Computed values

Crystal  Space group  Method  Remark  Result  expt.
YPtCrO5  Pna21  r2SCAN+U  -  largest atomic moment 2.38 μB; magnetisation 0.00 T; lead of parallel spins over the best other order -1 meV per magnetic atom  -
Mn3CoGa2  Cmmm  r²SCAN  -  largest atomic moment 3.58 μB; magnetisation 1.76 T; size of the spin polarisation at Fermi level 8 %; lead of parallel spins over the best other order 43.1 meV per magnetic atom  -
As3 Cr3 La1  P4/nmm  r2SCAN+rVV10  the magnetic order is undecided  largest atomic moment 3.29 μB; magnetisation 0.00 T; size of the spin polarisation at Fermi level 0.00 %; lead of parallel spins over the best other order -131 meV per magnetic atom  -
Mg1 Sc4 Si2  P31m  r²SCAN  the magnetic order is undecided  largest atomic moment 0.89 μB; magnetisation 0.10 T; size of the spin polarisation at Fermi level 4 %  -
Ag1 La1 O4 Ru1  P-1  r²SCAN  -  largest atomic moment 1.04 μB; magnetisation 0.00 T; lead of parallel spins over the best other order -17 meV per magnetic atom  -
Al2 N4 Ni1 Zr1  R3m  r²SCAN  the magnetic order is undecided  largest atomic moment 1.49 μB; magnetisation 0.27 T; lead of parallel spins over the best other order 0.0 meV per magnetic atom  -
Fe3 Na1 O5  Pnnm  r2SCAN+U  -  largest atomic moment 3.94 μB; magnetisation 0.00 T; lead of parallel spins over the best other order -188 meV per magnetic atom  -
Nb1 S3 V1  P-3  r2SCAN+rVV10  -  largest atomic moment 2.04 μB; magnetisation 0.00 T; size of the spin polarisation at Fermi level 0.00 %; lead of parallel spins over the best other order -57 meV per magnetic atom  -
Mn4 O7 S1  P1  r2SCAN+U  -  largest atomic moment 4.01 μB; magnetisation 0.00 T  -
Fe18 O32 Zn5  I-4  r2SCAN+U  the magnetic order is undecided  largest atomic moment 3.97 μB; magnetisation 0.58 T; lead of parallel spins over the best other order -81 meV per magnetic atom  -
Cr1 Ho2 O5  Pnma  r2SCANh  4f moments left out  largest atomic moment 1.56 μB; magnetisation 0.00 T; lead of parallel spins over the best other order -1 meV per magnetic atom  -
C1 Ca1 Ti1  P-3  r²SCAN  the magnetic order is undecided  largest atomic moment 0.06 μB; magnetisation 0.01 T; size of the spin polarisation at Fermi level 8 %  -
Co2 Cu1 Se3  Pnma  r2SCAN+rVV10  -  largest atomic moment 2.08 μB; magnetisation 0.00 T; size of the spin polarisation at Fermi level 0.00 %; lead of parallel spins over the best other order -129 meV per magnetic atom  -
Mn1 Rh3 Sb4  Pm  r2SCAN+rVV10  -  largest atomic moment 4.07 μB; magnetisation 0.00 T; size of the spin polarisation at Fermi level 0.00 %; lead of parallel spins over the best other order -53.8 meV per magnetic atom  -
C1 In1 Ni1  Pm  r²SCAN  -  largest atomic moment 1.19 μB; lead of parallel spins over the best other order -8 meV per magnetic atom  -
Cu6MgO8  Fm-3m  r²SCAN  the magnetic order is undecided  largest atomic moment 0.46 μB; magnetisation 0.13 T; size of the spin polarisation at Fermi level 64 %; lead of parallel spins over the best other order -12 meV per magnetic atom  -
As3 Co1 Cu1 Mg1 Zn2  P2_1/m  r2SCAN+rVV10  -  largest atomic moment 1.69 μB; magnetisation 0.00 T; size of the spin polarisation at Fermi level 0.00 %; lead of parallel spins over the best other order -16 meV per magnetic atom  -
Fe2 O5 Ti1  C2/m  r2SCAN+U  -  largest atomic moment 3.94 μB; magnetisation 0.00 T; lead of parallel spins over the best other order -182 meV per magnetic atom  -
C6 Cr1 Ga5 Nb12  Amm2  r²SCAN  -  largest atomic moment 3.25 μB; magnetisation 0.00 T; size of the spin polarisation at Fermi level 0.00 %; lead of parallel spins over the best other order -5 meV per magnetic atom  -
Al4 Ti1 V1  I4_1md  r²SCAN  the magnetic order is undecided  largest atomic moment 0.54 μB; magnetisation 0.00 T; size of the spin polarisation at Fermi level 0.00 %; lead of parallel spins over the best other order -1 meV per magnetic atom  -
CuMn3O4  Cmmm  r2SCAN+U  the magnetic order is undecided  largest atomic moment 4.21 μB; magnetisation 0.00 T; size of the spin polarisation at Fermi level 0.00 %; lead of parallel spins over the best other order -49 meV per magnetic atom  -
Cr2 O3  R-3c  r²SCAN  -  largest atomic moment 2.35 μB; magnetisation 0.00 T; lead of parallel spins over the best other order -72 meV per magnetic atom  ordered moment 2.8 μB (for Cr, 4.2 K)
Ni3 O4 Zn1  P4/mmm  r2SCAN+U  -  largest atomic moment 1.66 μB; magnetisation 0.00 T; lead of parallel spins over the best other order -106 meV per magnetic atom  -
Ag2ZnRuO4  P2/m  r²SCAN  -  largest atomic moment 1.11 μB; magnetisation 0.00 T; lead of parallel spins over the best other order -20 meV per magnetic atom  -